Within rev-vdW-DF2, Ti(HCl)(NH2)CpCl2 adsorbed on N/Ti-terminated TiN(100) (remark: some starts fell apart, so it may be short-lived) is found to have a shortest bond from adsorbate Cl to surface Ti of 2.57 Å, a shortest bond from adsorbate N to surface Ti of 2.23 Å, a longest Ti-C bond length within the adsorbate of 2.39 Å, a longest C-C bond length within the adsorbate of 1.42 Å, a longest Ti-Cl bond length within the adsorbate of 2.79 Å and a Cl-H bond length within the adsorbate of 1.42 Å.